Calculated properties

dissociative electron ionisation of an isolated Al(SiH3)Cl molecule into AlCl⁺, neutral SiH3 and 2 outgoing electrons; ωB97M-V//ωB97X-D3(BJ) (remark: not checked against measurements); 0 K thermochemical limit for the reaction: 10.16 eV
m-ZrO2, silicon substitutional on zirconium, charge -1, spin 1/2, about C1 symmetry, nucleus: Zr with 7 O at 2.04 to 2.28 Å, 3.46 Å from the atom with the most spin; PBEsol on HSE06 geometries; quadrupole interaction constant eQV_zz/h for zirconium-91: -17.9 MHz; Voronoi spin population of the atom: 0.015 electrons
zinc-blende GaAs (F-43m), oxygen substitutional on arsenic, charge 0, spin 1/2, about C3v symmetry, nucleus: As with 4 Ga at 2.45 to 2.51 Å, 4.57 Å from the atom with the most spin, mean of 6 alike; PBEsol on HSE06 geometries (remark: this charge is never the stable one; the isotropic part lacks core polarization; in a test radical the isotropic part was over 25% off the all-electron value); isotropic hyperfine coupling to arsenic-75: 5.67 MHz; ⁷⁵As anisotropic hyperfine constant b (A∥ = a + 2b): 2.48 MHz
single B_Si defect 4.1 Å beneath the Si-terminated NbSi2(10-12) surface; BEEF-vdW on rescaled rev-vdW-DF2 geometries (remark: the same calculation in rev-vdW-DF2 missed its lab check on pure metals); substitution energy E_sub with BH3 gas minus 3/2 H2 as the B reservoir and solid Si as the Si reservoir: 0.80 eV